* AgAu3In2 (C2/m, #12), 6 GPa: DFT (PBEsol) D(E) averaged from about 0.2 eV below to about 0.2 eV above E_F 0.274 states/eV per atom
* copper (Fm-3m, #225): DFT (PBE) D(E) averaged from about 0.2 eV below to about 0.2 eV above E_F 0.307 states/eV per atom, Fermi velocity averaged over the Fermi surface 10.76 10⁵ m/s
* AsBrHg2 (P3m1, #156), fixed Hg2AsCl cell: DFT (PBE) D(E) averaged from about 0.2 eV below to about 0.2 eV above E_F 0.143 states/eV per atom
* CHfNV (P4/mmm, #123): DFT (PBE) D(E) averaged from about 0.2 eV below to about 0.2 eV above E_F 0.659 states/eV per atom, Fermi velocity averaged over the Fermi surface 4.182 10⁵ m/s, spin polarization around the Fermi energy 11.07 %, Voigt–Reuss–Hill shear modulus 174.0 GPa, Hill Young's modulus E_H 424.9 GPa, elastic modulus C11 436.8 GPa
* Co3FeGeNi3 (P4mm, #99), -1.2% uniaxial deformation along [100]: DFT (PBEsol) D(E) averaged from about 0.2 eV below to about 0.2 eV above E_F 0.936 states/eV per atom, spin polarization around the Fermi energy -36.14 %, highest spin magnetic moment among all atomic sites 2.499 μ_B, elastic strain energy 0.647 meV atom⁻¹, stress along the uniaxial loading direction (positive for tension) -1.696 GPa
* Al3Co (Pm-3m, #221), +1.5% uniaxial deformation along [111]: r2SCAN meta-GGA D(E) averaged from about 0.2 eV below to about 0.2 eV above E_F 0.332 states/eV per atom, Fermi velocity averaged over the Fermi surface 5.757 10⁵ m/s, elastic strain energy 1.720 meV atom⁻¹, stress along the uniaxial loading direction (positive for tension) 2.913 GPa
* AuSbSn2 (P-3m1, #164): DFT (PBEsol) D(E) averaged from about 0.2 eV below to about 0.2 eV above E_F 0.477 states/eV per atom
* Hf2NbZr (Pmm2, #25): DFT (PBEsol) D(E) averaged from about 0.2 eV below to about 0.2 eV above E_F 1.209 states/eV per atom, Fermi velocity averaged over the Fermi surface 3.048 10⁵ m/s